formula	symmetry	system	theory	remark	result	expt.
WGeSi	I4mm, tetragonal	Zn incorporated on the Ge sublattice, 1 in 9	GGA-PBEsol	-	lattice parameter a 3.244 Å; lattice parameter c 8.043 Å; average distance from the impurity site to the 10 nearest atoms 2.662 Å; change in average atomic volume -0.126 %	-
Zr2Ga(101) surface	I4/mcm, tetragonal	10.5 Å film	MACE-MPA-0 (machine-learned potential)	-	surface energy γ 1.63 J/m²	-
LiBiO3	R-3c	(11-20) surface, 8.2 Å film	GGA-PBE	-	electron affinity (EA) 7.03 eV	-
NiO(001) surface	Fm-3m, cubic	6.3 Å film	GGA-PBE	not the ground state	work function Φ 4.37 eV	NiO (NaCl type, Fm-3m): work function = 5.55 eV
NaInTe2	I4/mcm	-	HSE06@PBE	-	computed band gap Eg 1.34 eV	-
TaNbV2Se10	Cm, monoclinic	-	PBE+D3(BJ)	-	average distance from Ta to its 5 nearest neighbors 2.519 Å; average distance from Nb to its 5 nearest neighbors 2.527 Å	-
MnZn3	P63/mmc	(0001) surface, 4.3 Å film	GGA-PBE	-	work function Φ 4.27 eV	-
InAl4P3As2	R3m	(11-20) surface, 8.0 Å film	LAK	-	electron affinity (EA) 3.97 eV	-
LiBO2(110) surface	I-42d, tetragonal	6.0 Å film	GGA-PBE	-	average nearest-neighbor distance ⟨dNN⟩ 1.536 Å; z_max − z_min of the slab's atomic positions 5.024 Å; minimum distance between any two atoms 1.326 Å	-
Ga3As2Sb	C2	(100) surface, 12.4 Å film	GGA-PBEsol	-	computed band gap Eg 0.62 eV	-
MgZn2-type ZrOs2(10-10) surface	-	9.0 Å film	r²SCAN	-	work function Φ 3.99 eV	-
ordered Si0.25Ge0.75O2	P3, trigonal	-	AM05	-	average electron effective mass 0.52 m_e	-